Simulation summary

monoclinic Fe3CoPd2 (#10)
functional: EAM (force field)
bulk modulus: 163 GPa

tetragonal MoCr5Al2 (#115)
functional: MACE-MPA-0 (machine-learned potential)
bulk modulus: 182 GPa

monoclinic Y2AuPb (#11)
functional: PET-OMAD-S (machine-learned potential)
bulk modulus: 69 GPa

triclinic Ba2La2Cu2Se3S3 (#2), SL with (m, n) = (2, 2)
functional: PET-MAD-S 1.6 (machine-learned potential)
bulk modulus: 46 GPa

tetragonal Ti2MoRu4Ag (#123)
functional: PET-MAD-S 1.6 (machine-learned potential)
bulk modulus: 195 GPa

rock salt lead(II) selenide
functional: LDA
bulk modulus: 59 GPa
measured: bulk modulus = 54.1 GPa (298 K)

zinc-blende ZnSe (F-43m)
functional: AFQMC
bulk modulus: 66 GPa
measured: bulk modulus = 64 GPa

TiV2MoN2 (Imm2)
functional: PET-OMAD-S (machine-learned potential)
bulk modulus: 170 GPa